First-principles data

Task: estimate the DD-r²SCANH with spin-orbit coupling result for NaCdGeAs2 [P-1].
Answer: computed bandgap 1.29 eV

Task: estimate the DFT-r2SCAN result for Li5NiNb6O18 [P3].
Answer: computed bandgap 0.00 eV

Q: What does DFT-r2SCAN give for pyroxene CaMnGe2O6?
A: The net magnetization is 0.00 μB per atom.

Task: estimate the DFT-HSE06 result for AgSeCN [R3m].
Answer: computed bandgap 2.92 eV